Simulation summary

1. SrCd₂Br₆ (space group R3̄, #148): vdW-DF3-opt2 ρ_calc 4.72 g/cm³
2. Cs₂LiPt₃Ga₄ (space group I4/mmm, #139): DFT-PBE ρ_calc 6.32 g/cm³, decomposition energy (negative if stable) 16 meV atom⁻¹, atomization energy per atom 3.50 eV atom⁻¹, density of states at the Fermi energy 0.36 per eV per atom
3. CsLaSeS (space group P3m1, #156): r2SCAN+rVV10 ΔH_f -2.10 eV atom⁻¹
4. HfTe3 (space group P21/m): r2SCAN+rVV10 energy barrier for interlayer sliding 2.53 meV/Å², energy barrier for interlayer sliding at the more resistant gap if two exist 2.53 meV/Å²
5. spinel cadmium thioaluminate, interstitial hydrogen (Hᵢ): the study of a defect in HSE06 (on r2SCAN+rVV10's structures) depth of the defect donor level from the conduction band edge (HSE06 hybrid functional) 1.06 eV, HSE06 defect acceptor level above the VBM 2.47 eV, depth of the deepest CTL from the closest band edge (HSE06 hybrid functional) 1.06 eV
6. InSe: monolayer InSe with 1 F and 2 O added, structure 8ac941: PBEsol total energy change from the initial state 0.12 eV
7. SrSnAs₂ (space group I4/mcm, #140): r2SCANh theoretical E_gap 0.60 eV
8. Si: silicon with 1 B added and 2 Si removed, structure 3ec260: PBEsol total energy change from the initial state -2.93 eV